Simulation summary

ReMoHfWSe$_{8}$ [Pmm2]
functional: r²SCAN+rVV10
remark: doubtful: it includes the strain energy of another functional's geometry
ΔE$_{f}$: -0.7 eV/atom

BiSc3Se2Te2S2, sheet
functional: PBE+SOC
remark: doubtful: it includes the strain energy of another functional's geometry
ΔE$_{f}$: -1.2 eV/atom

Al2Cl5F [I4/mmm]
functional: GGA-PBEsol
ΔE$_{f}$: -1.6 eV/atom

Sn$_{3}$PbO$_{4}$ [Amm2]
functional: LAK
remark: doubtful: it includes the strain energy of another functional's geometry
ΔE$_{f}$: -1.5 eV/atom